Computed values

amorphous gallium zinc oxide with an atomic Ga:Zn ratio of 2:1, Zn atom (bonded to 4 O; 3.35 Å from the defect) at an O vacancy (charge +2; the missing O was bonded to 2 Ga and 1 Zn; nearest metals Ga at 2.1 Å, Zn at 2.1 Å, Ga at 2.5 Å, Zn at 2.8 Å and Ga at 3.1 Å); r²SCAN (remark: not checked against measurements; a learned potential made the glass; includes a lasting rearrangement of the glass; without the cell's charged background, about 0.2 eV higher per unit of positive charge; with the core hole its sign may differ); Zn 1s BE shift (initial state only) vs. mean Zn BE of the defect-free film: 0.11 eV; change in the atom's initial-state Zn 1s binding energy on introducing the defect: 0.04 eV
amorphous gallium zinc oxide with an atomic Ga:Zn ratio of 1:5, Zn atom (neighbours O at 1.90, 1.96, 1.96 and 2.01 Å; nearest metal Zn at 2.59 Å; 3.76 Å from the defect) at an O vacancy (charge +2; the missing O was bonded to 1 Ga and 2 Zn; nearest metals Ga at 2.4 Å, Zn at 2.7 Å, Zn at 2.7 Å, Zn at 2.7 Å and Zn at 2.8 Å); r²SCAN (remark: not checked against measurements; a learned potential made the glass; without the cell's charged background, about 0.2 eV higher per unit of positive charge; with the core hole its sign may differ); Zn 1s BE shift (initial state only) vs. mean Zn BE of the defect-free film: 0.42 eV; change in the atom's initial-state Zn 1s binding energy on introducing the defect: 0.64 eV